DFT results

Ta2O5 in non-crystalline form, reaction Ta-O + H2O → Ta-OH + H-O of one molecule with one Ta-O bond, at one 2.07 Å bond picked as typical, with the attacked Ta bonded to 6 O, and the leaving O to 3 Ta at angles of 106° and 106° to the bond, in the product by r2SCAN+rVV10 (remark: a learned potential made the glass; other bonds change too; the attacked bond doesn't fully break) → partial charge of the attacked tantalum from Bader analysis 2.94 e, leaving O Bader charge -1.29 e, q_Bader(O of the molecule) -1.33 e, net atomic charge of the transferred H from Bader analysis 0.64 e
Ta3N5 in non-crystalline form, reaction Ta-N + H2O → Ta-OH + H-N of one molecule with one Ta-N bond, at one 2.09 Å bond picked as typical, with the attacked Ta bonded to 5 N, and the leaving N to 4 Ta at angles of 97°, 99° and 148° to the bond, with the molecule beside it, before it reacts by r2SCAN+rVV10 (remark: a learned potential made the glass; other bonds change too) → partial charge of the attacked tantalum from Bader analysis 2.61 e, leaving N Bader charge -1.59 e, q_Bader(O of the molecule) -1.31 e, net atomic charge of the transferred H from Bader analysis 0.64 e